Within r²SCAN, the (111) facet of lanthanum yttrium oxide LaYO3 (space group Ibca) is found to have a surface energy of 0.8 J/m².
Within r²SCAN, the (331) facet of half-Heusler MgCuSb (space group F-43m) is found to have a surface energy of 0.9 J/m².
The (011) surface of Al17O21N3 (space group P1) was studied in r²SCAN, where its surface energy equals 1.8 J/m².
Within r²SCAN, the (0001) facet of cesium tin fluoride Cs2SnF6 (space group P-3m1) is found to have a surface energy of 0.1 J/m².
The (311) facet of fcc In was studied in r²SCAN+rVV10, where its surface energy equals 0.6 J/m². Experiment gives In (I4/mmm) a mean surface energy of 0.63 J/m² (generally measured just below the melting point).
The (211) facet of intermetallic MgNi4Pt (space group F-43m) was studied in r²SCAN, where its surface energy equals 1.8 J/m².
The (011) facet of aluminum titanium oxide AlTi2O5 (space group Cmcm) was studied in r²SCAN, where its surface energy equals 1.0 J/m².
Within r²SCAN, the (100) surface of Ti3GeO8 (space group P2/m) is found to have a surface energy of 0.9 J/m².
Within r²SCAN, the (0001) facet of copper arsenide CuAs (space group P63/mmc) is found to have a surface energy of 0.7 J/m².
Within r²SCAN, the (0001) facet of intermetallic Ti3W13 (space group R-3m) is found to have a surface energy of 3.5 J/m².
Within r²SCAN, the (21-30) facet of wurtzite SiC is found to have a surface energy of 2.8 J/m². In the lab, SiC (hexagonal, P63mc) shows a mean surface energy of 3 J/m².
The (001) facet of intermetallic Mn4Fe3Al (space group Fmmm) was studied in r²SCAN, where its surface energy equals 2.0 J/m².
Within r²SCAN+U, the (110) facet of manganese tin oxide MnSn2O6 (space group Pbcn) is found to have a surface energy of 1.6 J/m².
The (311) facet of LiMgPdSn-type TiFeCoAl (nonmagnetic calculation) was studied in r²SCAN (remark: may be polar), where its surface energy equals 3.4 J/m².
The (100) facet of ordered ScIn0.5Al0.5 (space group Fm-3m) was studied in r²SCAN, where its surface energy equals 1.4 J/m².
The (211) facet of chalcopyrite CdSnP2 was studied in r²SCAN, where its surface energy equals 0.7 J/m².